Simulation summary

ordered Si0.5Sn0.375Ge0.125 (space group Pm) | PBEsol | energy of mixing from SiSn and SiGe in the R-3m structure: 24.85 meV/atom
ordered Si0.5Sn0.25Ge0.25 (space group P21/m) | PET-MAD-S 1.6 (machine-learned potential) | energy of mixing from SiSn and SiGe in the R-3m structure: 23.27 meV/atom